Calculated properties

Compound & Symmetry & Case & Functional & Remark & Result & expt. \\
\hline
cubic GaN & - & - & a calculation of effective masses (r2SCAN on HSE06's structure, without spin-orbit coupling) & - & smallest separation ΔE_min to the next band for near-edge hole states 0.00 eV; hole effective mass in the lightest direction 0.92 mₑ; largest principal effective mass of holes 0.92 mₑ; energy separation between the VBM and the opposite-spin valence band edge 0.00 eV; splitting between the top two valence bands at the VBM 0.00 eV & GaN (wurtzite, P63mc): hole mass = 0.8 m_e \\
Sc3PtCu2 & P-3m1 & pair: Cu Pt & a learned potential, in random cells that it relaxed and DFT didn't & - & ordering energy from a machine-learning potential, with cells relaxed by the potential rather than by DFT 8 meV/atom & - \\
Fe6AlB2 & Immm & - & r2SCAN meta-GGA & - & magnetic moment per atom 1.57 Bohr magnetons per atom & - \\
Mg4ZnSe5 & R3m & - & HSE06 hybrid DFT & - & calculated min. direct gap 3.02 eV & - \\
Y3InN & Pm-3m & - & r2SCAN meta-GGA & - & mean atomic volume 22.2 A^3/atom & - \\
In2SnTe & I-42d & - & r2SCAN meta-GGA & - & r2SCAN BTE mean free path Λ50 at 50% thermal conductivity accumulation at 300 K 91.0 nm; proportion of heat-carrying phonon scattering due to four-phonon interactions in an r2SCAN BTE calculation at 300 K 19.3 % & - \\
Be2SnSiP4 & I-4 & - & r2SCAN, quasi-harmonic to first order & - & thermal expansion coefficient along the c axis at 300 K calculated with r2SCAN 5.3 ×10⁻⁶ K⁻¹ & - \\
chalcopyrite LiGaTe2 & I-42d & - & r2SCAN+rVV10 & - & crystallographic density Dx 4.67 g/cm^3; decomposition energy ΔEd (compound minus competing phases) -20 meV/atom; cohesive energy per atom 3.13 eV atom⁻¹ & - \\
LiSn4Se8 & F-43m & (311) surface & r2SCAN meta-GGA & - & surface energy 0.23 J m-2 & - \\
Ta3O7F & Cmm2 & - & r2SCAN meta-GGA & - & compression modulus 242 GPa & - \\
Mg2SeS & P-4m2 & - & HSE06 hybrid DFT & - & static dielectric constant κ 6.6 & - \\
MnV2O5 & Cmcm & temperature: 300 & Boltzmann equation in PET-OMat, on a structure that the potential relaxed and DFT didn't & without scattering by spins & Tr(κL)/3 at 300 K (BTE, ML interatomic potential) 3.01 W/m-K; MLIP-BTE lattice thermal conductivity κL in the best-conducting direction at 300 K 4.15 W/m-K; lowest directional lattice thermal conductivity at 300 K from the Boltzmann transport equation with a machine-learning interatomic potential 1.63 W/m-K; κL anisotropy (max/min) at 300 K from the phonon BTE with an ML potential 2.55; average isotopically pure lattice thermal conductivity at 300 K (BTE, machine-learning potential) 3.01 W/m-K; κph(300 K) along a from Boltzmann transport with a machine-learned force field 4.15 W/m-K & - \\
Y2ZrO5 & Pnma & - & r2SCAN+rVV10 & - & compression modulus 192 GPa & - \\
Ce3CoC4 & Immm & - & r2SCAN meta-GGA & - & mean atomic volume 14.5 A^3/atom & - \\
Zn2Ge2As3P & C2 & - & r2SCAN meta-GGA & - & compression modulus 73 GPa & - \\
Cu3SbTe4 & I-42m & (110) surface & r2SCAN+rVV10 & - & surface energy 0.43 J m-2 & - \\
Cu4GeO4 & P42/n & - & r2SCAN meta-GGA & - & lattice thermal conductivity along the a axis at 300 K from the Boltzmann transport equation with r2SCAN 2.35 W/m-K; r2SCAN lattice thermal conductivity κL in the b direction at 300 K from the phonon Boltzmann equation 2.35 W/m-K; κph ∥ c (300 K, BTE, r2SCAN) 1.73 W/m-K; r2SCAN BTE mean free path Λ50 at 50% thermal conductivity accumulation at 300 K 14.3 nm; isotopically pure average lattice thermal conductivity at 300 K (r2SCAN, BTE) 2.16 W/m-K; proportion of heat-carrying phonon scattering due to four-phonon interactions in an r2SCAN BTE calculation at 300 K 25.4 % & - \\
AgZnGaSe3 & Cm & - & r2SCAN meta-GGA & - & mean atomic volume 24.2 A^3/atom & - \\
Pt2Te2Se & R-3m & temperature: 300 & Boltzmann equation in PET-OMAD, on a structure that the potential relaxed and DFT didn't & - & mode-averaged relative phonon linewidth ⟨Γ/ω⟩ (MLFF + BTE, 300 K) 0.96 %; coherence fraction κC/κL at 300 K (MLIP, BTE) 3.95 %; relative weight of the four-phonon channel in the scattering of phonons that carry heat, from MLIP-based Boltzmann transport at 300 K 7.3 %; Λ at κ_cum/κL = 0.5 (MLP-based phonon BTE, 300 K) 23.4 nm & - \\
spinel MgSc2Se4 & Fd-3m & - & TASK & - & calculated min. direct gap minus Eg (TASK mGGA) 0.00 eV & - \\
Sr3As4 & Fdd2 & - & r2SCAN meta-GGA & - & lattice thermal conductivity along the most conductive direction at 300 K (BTE, r2SCAN) 1.73 W/m-K; ratio of polycrystalline to single-crystal lattice thermal conductivity for 50 nm grains at 300 K in r2SCAN 61.9 % & - \\
SrMg2N2 & P-3m1 & - & Boltzmann equation in r2SCAN & - & relative coherence contribution to the lattice thermal conductivity at 300 K (BTE, r2SCAN) 1.80 %; ratio of maximum to minimum directional lattice thermal conductivity at 300 K from the Boltzmann transport equation with the r2SCAN functional 1.51; minimum principal component of κph(300 K) from the BTE at the r²SCAN level 7.98 W/m-K; r2SCAN Boltzmann-equation mean phonon linewidth relative to frequency at 300 K 1.65 %; r2SCAN direction-averaged lattice thermal conductivity κL at 300 K 10.71 W/m-K & - \\
Sn5SbTe4 & I4/mmm & - & r2SCAN+rVV10 & - & principal plasma energy ratio ħω_p,mid/ħω_p,max 1; flat-surface solar absorptance 29 %; visible light transmission (VLT) at 200 nm film thickness 0.00 %; negative of the ratio of the real to the imaginary part of the permittivity at 555 nm 0.73; R at 555 nm 73 %; reflectance difference between polarizations at 555 nm 1 points & - \\
NdS2 & P21/c & (111)-oriented surface & r2SCAN+rVV10 & - & surface energy 0.81 J m-2 & - \\